{"formula": "β-Ga2O3(100) slab in vacuum (6 cation layers, bulk space group C2/m)", "case": "indexed on a 12.2 × 3.0 × 5.8 Å cell, bare", "xc": "one-shot HSE06 on r2SCAN+rVV10 orbitals and geometries", "remark": "not checked against measurements; the k-mesh can miss a band edge", "ionisation energy (mean of both faces) [eV]": 8.18, "mean electron affinity of the two faces [eV]": 4.13, "computed E_gap (counting any surface states) [eV]": 4.05}
{"formula": "unsupported orthorhombic GeO2(100) film (α-PbO2 type, Pbcn, 5 cation layers)", "case": "indexed on a 4.3 × 5.3 × 4.8 Å cell, bare", "xc": "one-shot HSE06 on r2SCAN+rVV10 orbitals and geometries", "remark": "this method missed its lab check; the k-mesh can miss a band edge", "depth of the bulk valence band maximum below the average of the two surface vacuum levels [eV]": 10.12}
{"formula": "free-standing Hf0.5Zr0.5O2 slab (parent phase: polar orthorhombic Pca21, orientation: (100), cation layers: 6)", "case": "polar axis c, Hf and Zr in alternate planes, with 2 × (O replaced by 2 F) on each face per 26 Å² cell", "xc": "r2SCAN+rVV10", "remark": "the same calculation in HSE06 missed its lab check; the k-mesh can miss a band edge", "ionization energy from the bulk VBM at the positive polar surface [eV]": 9.35, "bulk-based ionization potential (IP) of the negative polar face [eV]": 9.47}
{"formula": "free-standing HfO2 slab (parent phase: polar orthorhombic Pca21, orientation: (110), cation layers: 12)", "case": "polar axis c, bare", "xc": "r2SCAN+rVV10", "remark": "the same calculation in HSE06 missed its lab check; the k-mesh can miss a band edge", "depth of the bulk valence band maximum below the average of the two surface vacuum levels [eV]": 6.26}
{"formula": "a free-standing (100) film of 6 cation layers cut from polar orthorhombic (Pca21) ZrO2", "case": "polar axis c, with 1 × (O added as a peroxide) on each face per 26 Å² cell", "xc": "r2SCAN+rVV10", "remark": "the same calculation in HSE06 missed its lab check; it may have no barrier to the lower form; only metastable; the k-mesh can miss a band edge", "depth of the bulk valence band maximum below the average of the two surface vacuum levels [eV]": 7.69}
{"formula": "a free-standing (001) film of 6 cation layers cut from θ (C2/m) Al2O3", "case": "indexed on a 11.8 × 2.9 × 5.6 Å cell, 2×1 cell, with 1 × (3 O replaced by 2 N) on each face per 34 Å² cell", "xc": "r2SCAN+rVV10", "remark": "not checked against measurements; the k-mesh can miss a band edge", "ionisation energy (mean of both faces) [eV]": 7.19, "mean electron affinity of the two faces [eV]": 3.52, "computed E_gap (counting any surface states) [eV]": 3.67}
{"formula": "6-cation-layer free-standing (10-10) slab of hexagonal wurtzite AlN (P63mc)", "case": "2×1 cell, with 2 HF taken up on each face per 31 Å² cell", "xc": "one-shot HSE06 on r2SCAN+rVV10 orbitals and geometries", "remark": "this method missed its lab check; sensitive to the arrangement of H; the k-mesh can miss a band edge", "depth of the bulk valence band maximum below the average of the two surface vacuum levels [eV]": 9.04}
{"formula": "unsupported (100) nanosheet of 4 cation layers taken from cubic rock-salt GaN (Fm-3m)", "case": "bare", "xc": "one-shot HSE06 on r2SCAN+rVV10 orbitals and geometries", "remark": "this method missed its lab check; the k-mesh can miss a band edge", "depth of the bulk valence band maximum below the average of the two surface vacuum levels [eV]": 5.25}
{"formula": "a free-standing (-111) film of 6 cation layers cut from monoclinic (P21/c) HfO2", "case": "bare, doped with 2 Gd for Hf and 1 O vacancy per 44 Å² cell, dopants in the outermost cation layer", "xc": "one-shot HSE06 on r2SCAN+rVV10 orbitals and geometries", "remark": "not checked against measurements; the k-mesh can miss a band edge; 4f levels left out", "vacuum level on the side nearer the dopants minus the valence band edge energy [eV]": 6.42, "ionization energy (IE) on the side opposite the dopants [eV]": 7.59, "electron affinity χ on the dopant side [eV]": 1.43, "depth of the conduction band minimum below the vacuum level of the far face [eV]": 2.61, "computed E_gap (counting any surface states) [eV]": 4.98}
{"formula": "free-standing ZrO2 slab (parent phase: polar orthorhombic Pca21, orientation: (100), cation layers: 6)", "case": "polar axis c, 1×2 cell, bare, doped with 1 Sr for Zr and 1 O vacancy per 51 Å² cell, dopants in the middle layers", "xc": "one-shot HSE06 on r2SCAN+rVV10 orbitals and geometries", "remark": "not checked against measurements; the doped film is only metastable; the k-mesh can miss a band edge", "IP (surface with the higher vacuum level) [eV]": 8.35, "ionisation energy I measured to the lower of the slab's two vacuum levels [eV]": 7.85, "E_vac − E_CBM at the surface with the higher vacuum level [eV]": 3.59, "electron affinity (E_vac − E_C), lower-E_vac surface [eV]": 3.08, "computed E_gap (counting any surface states) [eV]": 4.76}
{"formula": "free-standing HfO2 slab (parent phase: polar orthorhombic Pca21, orientation: (001), cation layers: 6)", "case": "polar axis c, 1×2 cell, with 2 × (OH⁻ added on the positive face and H⁺ added on the negative face), doped with 2 Al for Hf and 1 O vacancy per 52 Å² cell, dopants in the outermost cation layer at the polarization's positive face", "xc": "one-shot HSE06 on r2SCAN+rVV10 orbitals and geometries", "remark": "not checked against measurements; includes a lasting rearrangement of the host; sensitive to the arrangement of H; the k-mesh can miss a band edge", "ionisation energy of the positively polarised face [eV]": 6.84, "ionization energy of the negative polar surface [eV]": 6.72, "EA of the positively polarized surface [eV]": 1.44, "electron affinity of the negative polar surface [eV]": 1.32, "computed E_gap (counting any surface states) [eV]": 5.40}
{"formula": "a free-standing (001) film of 6 cation layers cut from polar orthorhombic (Pca21) HfO2", "case": "polar axis c, 1×2 cell, with 2 × (OH⁻ added on the positive face and H⁺ added on the negative face), doped with 2 Dy for Hf and 1 O vacancy per 52 Å² cell, dopants in the outermost cation layer at the polarization's negative face", "xc": "r2SCAN+rVV10", "remark": "not checked against measurements; sensitive to the arrangement of H; the k-mesh can miss a band edge; 4f levels left out", "ionisation energy of the positively polarised face [eV]": 6.85, "ionization energy of the negative polar surface [eV]": 5.88, "EA of the positively polarized surface [eV]": 2.87, "electron affinity of the negative polar surface [eV]": 1.89, "computed E_gap (counting any surface states) [eV]": 3.99}
{"formula": "a free-standing (110) film of 4 cation layers cut from rutile (P42/mnm) TiO2", "case": "bare", "xc": "r2SCAN+rVV10", "remark": "the same calculation in HSE06 missed its lab check; the k-mesh can miss a band edge", "depth of the bulk valence band maximum below the average of the two surface vacuum levels [eV]": 7.47}
{"formula": "a free-standing (11-20) film of 10 cation layers cut from wurtzite (P63mc) ZnO", "case": "with 1 × (O replaced by 2 F) on each face per 29 Å² cell", "xc": "one-shot HSE06 on r2SCAN+rVV10 orbitals and geometries", "remark": "this method missed its lab check; the k-mesh can miss a band edge", "depth of the bulk valence band maximum below the average of the two surface vacuum levels [eV]": 7.61}